First-principles data

Compound, Case, Theory, Remark, Result
reaction (EtCp)* → cyclo[C(CHCH3)CHCHCHCH]* + H* on Ni-terminated δ-Ni2Si(100) (axes b < a < c), -, harmonic transition-state theory on RPBE//rev-vdW-DF2, -, "log10 of the forward rate coefficient in s⁻¹ at 200 °C 6.1; log10 of the forward rate coefficient in s⁻¹ at 300 °C 7.3; log10 of the forward rate coefficient in s⁻¹ at 400 °C 8.1; log10(k_rev/s⁻¹) at 300 °C, per site at unit coverages 7.2"
bond cleavage in MoO₂(NH₃)Br₂* yielding MoO₂(NH₂)Br₂* and H* on the Mo/N-terminated (001) facet of β-phase Mo₂N, -, harmonic transition-state theory on optB88-vdW//rev-vdW-DF2, the same calculation in rev-vdW-DF2 missed its lab check on barriers; a much lower path may exist, "log10 of the forward rate coefficient in s⁻¹ at 200 °C -6.0; log10 of the forward rate coefficient in s⁻¹ at 300 °C -2.7; log10 of the forward rate coefficient in s⁻¹ at 400 °C -0.4; log10(k_rev/s⁻¹) at 300 °C, per site at unit coverages -1.5"
SiCH₃* + H* → CH₄* + Si* on the silicon-terminated (112) surface of tetragonal MoSi₂, -, harmonic transition-state theory on rev-vdW-DF2, this method missed its lab check on barriers; the surface itself rearranges, "log10 of the site-normalized forward rate constant in s⁻¹ at unit coverages, 200 °C -9.0; log10 of the site-normalized forward rate constant in s⁻¹ at unit coverages, 300 °C -5.1; log10 of the site-normalized forward rate constant in s⁻¹ at unit coverages, 400 °C -2.3; log10(k_rev/s⁻¹) at 300 °C, per site at unit coverages -4.4"
elementary step *SiHN(C(CH₃)(NCH(CH₃)₂))(CH(CH₃)₂) → *SiH + *iPr-amd on the Si termination of NiSi₂(111), "iPr-amd: N,N'-diisopropylacetamidinate", harmonic transition-state theory on optB88-vdW//rev-vdW-DF2, the same calculation in rev-vdW-DF2 missed its lab check on barriers; the saddle has no imaginary mode on a rigid slab; the saddle is mainly another motion than the bond's breaking, "log10 of the forward rate coefficient in s⁻¹ at 200 °C 6.0; log10 of the forward rate coefficient in s⁻¹ at 300 °C 7.2; log10 of the forward rate coefficient in s⁻¹ at 400 °C 8.0; log10(k_rev/s⁻¹) at 300 °C, per site at unit coverages 5.6"
reaction Ir(C2H4)2(Cp)* → Ir(cyclo[CCHCHCHCH])(C2H4)2* + H* on Si-terminated IrSi(011) (axes b < a < c), -, harmonic transition-state theory on optB88-vdW//rev-vdW-DF2, "the same calculation in rev-vdW-DF2 missed its lab check on barriers; an adsorbed state has a lower form, perhaps behind a barrier", log10 of the forward rate coefficient in s⁻¹ at 200 °C 6.8; log10 of the forward rate coefficient in s⁻¹ at 300 °C 7.8; log10 of the forward rate coefficient in s⁻¹ at 400 °C 8.5
reaction TiCpCl3* → TiCpCl2* + Cl* on Si-terminated C49-TiSi2(021) (axes a < c < b), -, harmonic transition-state theory on optB88-vdW//rev-vdW-DF2, the same calculation in rev-vdW-DF2 missed its lab check on barriers; DFT didn't follow the whole path, log10 of the forward rate coefficient in s⁻¹ at 200 °C 10.6; log10 of the forward rate coefficient in s⁻¹ at 300 °C 10.9; log10 of the forward rate coefficient in s⁻¹ at 400 °C 11.1; log10 of the reactive sticking coefficient at 300 °C -2.0
surface reaction CH₃C(O)NCH* + O* ⟶ CH₃C(O)NC* + OH* on the Rh(111) slab, -, harmonic transition-state theory on RPBE//rev-vdW-DF2, -, "log10 of the site-normalized forward rate constant in s⁻¹ at unit coverages, 200 °C -0.8; log10 of the site-normalized forward rate constant in s⁻¹ at unit coverages, 300 °C 1.8; log10 of the site-normalized forward rate constant in s⁻¹ at unit coverages, 400 °C 3.7; log10(k_rev/s⁻¹) at 300 °C, per site at unit coverages -1.3"
reaction TiBr4* + SiH3* → TiBr3* + SiH3Br* on Si-terminated TiSi(210) (axes b < c < a), -, harmonic transition-state theory on r2SCAN+rVV10//rev-vdW-DF2, the same calculation in rev-vdW-DF2 missed its lab check on barriers; a lower minimum lies just before the saddle, "log10 of the site-normalized forward rate constant in s⁻¹ at unit coverages, 200 °C 3.9; log10 of the site-normalized forward rate constant in s⁻¹ at unit coverages, 300 °C 5.5; log10 of the site-normalized forward rate constant in s⁻¹ at unit coverages, 400 °C 6.6"
elementary step *Al(Me-amd)(C₂H₅) → *Al(Me-amd) + *C₂H₅ over Al/Ni-terminated NiAl(110), "Me-amd: N,N'-dimethylacetamidinate", harmonic transition-state theory on rev-vdW-DF2, this method missed its lab check on barriers, "log10 of the forward rate coefficient in s⁻¹ at 200 °C 4.4; log10 of the forward rate coefficient in s⁻¹ at 300 °C 6.0; log10 of the forward rate coefficient in s⁻¹ at 400 °C 7.1; log10(k_rev/s⁻¹) at 300 °C, per site at unit coverages 9.8"
the reaction RuH2(PF3)2* → RuH2(PF3)* + PF3* on Al-terminated RuAl(100), -, harmonic transition-state theory on optB88-vdW//rev-vdW-DF2, the same calculation in rev-vdW-DF2 missed its lab check on barriers, log10 of the forward rate coefficient in s⁻¹ at 200 °C -3.1; log10 of the forward rate coefficient in s⁻¹ at 300 °C 0.0; log10 of the forward rate coefficient in s⁻¹ at 400 °C 2.1
reaction Ru(CH2CHCHCH2)(PhEt)* → Ru(CH2CHCHCH2)* + PhEt* on Ru(0001) precovered with 7.5 NH per nm², "1.59 nm² cell, PhEt: ethylbenzene", harmonic transition-state theory on rev-vdW-DF2, "this method missed its lab check on clean surfaces' barriers; the saddle is mainly another motion than the bond's breaking; may be too fast, as any rise to the separated fragments isn't counted", "log10 of the forward rate coefficient in s⁻¹ at 200 °C 9.0; log10 of the forward rate coefficient in s⁻¹ at 300 °C 9.8; log10 of the forward rate coefficient in s⁻¹ at 400 °C 10.3; log10(reaction probability per collision from the gas) at 300 °C, site blocking by the layer ignored -0.3"
cyclo[CH₂CHCHCHCH₂CHCHCH](ads) → cyclo[CH₂CHCHCHCHCHCHCH](ads) + H(ads) on the Al-terminated (001) surface of θ-CuAl₂, -, harmonic transition-state theory on RPBE//rev-vdW-DF2, -, "log10 of the forward rate coefficient in s⁻¹ at 200 °C 2.6; log10 of the forward rate coefficient in s⁻¹ at 300 °C 4.6; log10 of the forward rate coefficient in s⁻¹ at 400 °C 5.9; log10(k_rev/s⁻¹) at 300 °C, per site at unit coverages 7.1"
the reaction Al(CH3CH(CH2)CH3)2(Cp)* → Al(CH3CH(CH2)CH3)(Cp)* + CH3CH(CH2)CH3* on Al/Rh-terminated RhAl(110), -, harmonic transition-state theory on rev-vdW-DF2, this method missed its lab check on barriers, "log10 of the forward rate coefficient in s⁻¹ at 200 °C 7.6; log10 of the forward rate coefficient in s⁻¹ at 300 °C 8.3; log10 of the forward rate coefficient in s⁻¹ at 400 °C 8.9; log10(k_rev/s⁻¹) at 300 °C, per site at unit coverages 6.3; log10 of the reactive sticking coefficient at 300 °C 0.0"
the reaction AlCl* → Al* + Cl* on Co(0001), -, harmonic transition-state theory on RPBE//rev-vdW-DF2, -, "log10 of the forward rate coefficient in s⁻¹ at 200 °C 0.8; log10 of the forward rate coefficient in s⁻¹ at 300 °C 2.8; log10 of the forward rate coefficient in s⁻¹ at 400 °C 4.2; log10(k_rev/s⁻¹) at 300 °C, per site at unit coverages 11.6; log10 of the reactive sticking coefficient at 300 °C 0.0"
the reaction Ti(CH3)2* → Ti(CH2)(CH3)* + H* on N/Ti-terminated TiN(100), -, harmonic transition-state theory on RPBE//rev-vdW-DF2, "the barrier may be too low, as DFT didn't follow the whole path", log10 of the forward rate coefficient in s⁻¹ at 200 °C 4.0; log10 of the forward rate coefficient in s⁻¹ at 300 °C 5.6; log10 of the forward rate coefficient in s⁻¹ at 400 °C 6.8
the reaction BO* → B* + O* on Mo(111), -, harmonic transition-state theory on optB88-vdW//rev-vdW-DF2, the same calculation in rev-vdW-DF2 missed its lab check on barriers, "log10 of the forward rate coefficient in s⁻¹ at 200 °C 3.0; log10 of the forward rate coefficient in s⁻¹ at 300 °C 4.7; log10 of the forward rate coefficient in s⁻¹ at 400 °C 5.8; log10(k_rev/s⁻¹) at 300 °C, per site at unit coverages 7.5"
the reaction Ni(cyclo[CCHCHCHCH])(CH2CHCH2)* → Ni(CH2CHCH2)* + cyclo[CCHCHCHCH]* on Ni(111), -, harmonic transition-state theory on optB88-vdW//rev-vdW-DF2, "the same calculation in rev-vdW-DF2 missed its lab check on barriers; no saddle, and the path may rise further", "log10 of the forward rate coefficient in s⁻¹ at 200 °C 4.7; log10 of the forward rate coefficient in s⁻¹ at 300 °C 6.4; log10 of the forward rate coefficient in s⁻¹ at 400 °C 7.4; log10(k_rev/s⁻¹) at 300 °C, per site at unit coverages 13.0"
SiH* → H* + Si* on Cu(111), -, harmonic transition-state theory on r2SCAN+rVV10//rev-vdW-DF2, the same calculation in rev-vdW-DF2 missed its lab check on barriers, "log10 of the forward rate coefficient in s⁻¹ at 200 °C 8.5; log10 of the forward rate coefficient in s⁻¹ at 300 °C 9.3; log10 of the forward rate coefficient in s⁻¹ at 400 °C 9.9; log10(k_rev/s⁻¹) at 300 °C, per site at unit coverages 11.0"
"cleavage of fluorine from surface-bound SiFCH₃, with SiCH₃ and F both staying adsorbed, on NbSi₂(101̄2) terminated by silicon", -, harmonic transition-state theory on rev-vdW-DF2, this method missed its lab check on barriers; the surface itself rearranges, "log10 of the forward rate coefficient in s⁻¹ at 200 °C 9.4; log10 of the forward rate coefficient in s⁻¹ at 300 °C 10.0; log10 of the forward rate coefficient in s⁻¹ at 400 °C 10.4; log10(k_rev/s⁻¹) at 300 °C, per site at unit coverages 6.5"
elementary step CF₃* + * → CF₂* + F* on W(110), -, harmonic transition-state theory on RPBE//rev-vdW-DF2, further bonds break past the saddle, "log10 of the forward rate coefficient in s⁻¹ at 200 °C 12.9; log10 of the forward rate coefficient in s⁻¹ at 300 °C 12.8; log10 of the forward rate coefficient in s⁻¹ at 400 °C 12.8; log10(k_rev/s⁻¹) at 300 °C, per site at unit coverages 4.1"
reaction chd* → cyclo[CH2CHCHCHCHCH]* + H* on Ru/Si-terminated CsCl-type RuSi(110), "chd: 1,3-cyclohexadiene", harmonic transition-state theory on r2SCAN+rVV10//rev-vdW-DF2, the same calculation in rev-vdW-DF2 missed its lab check on barriers, "log10 of the forward rate coefficient in s⁻¹ at 200 °C 4.8; log10 of the forward rate coefficient in s⁻¹ at 300 °C 6.3; log10 of the forward rate coefficient in s⁻¹ at 400 °C 7.3; log10(k_rev/s⁻¹) at 300 °C, per site at unit coverages 6.7; log10 of the reactive sticking coefficient at 300 °C 0.0"
"OSiO_ad → SiO_ad + O_ad on RhSi(011) (MnP-type, Si-terminated, axes b < a < c)", -, harmonic transition-state theory on rev-vdW-DF2, this method missed its lab check on barriers, "log10 of the forward rate coefficient in s⁻¹ at 200 °C -0.2; log10 of the forward rate coefficient in s⁻¹ at 300 °C 2.2; log10 of the forward rate coefficient in s⁻¹ at 400 °C 3.8; log10(k_rev/s⁻¹) at 300 °C, per site at unit coverages 12.2"
the reaction Pt(CH2)(CH3)(CO)2* → Pt(CH3)(CO)2* + CH2* on Si-terminated PtSi(011) (axes b < a < c), -, harmonic transition-state theory on RPBE//rev-vdW-DF2, -, "log10 of the forward rate coefficient in s⁻¹ at 200 °C 8.8; log10 of the forward rate coefficient in s⁻¹ at 300 °C 9.6; log10 of the forward rate coefficient in s⁻¹ at 400 °C 10.2; log10(k_rev/s⁻¹) at 300 °C, per site at unit coverages 11.3"
reaction Co(Me-amd)* → Co* + Me-amd* on Co/Si-terminated CoSi(100), "Me-amd: N,N'-dimethylacetamidinate", harmonic transition-state theory on RPBE//rev-vdW-DF2, -, "log10 of the forward rate coefficient in s⁻¹ at 200 °C 6.9; log10 of the forward rate coefficient in s⁻¹ at 300 °C 8.0; log10 of the forward rate coefficient in s⁻¹ at 400 °C 8.7; log10(k_rev/s⁻¹) at 300 °C, per site at unit coverages 9.0"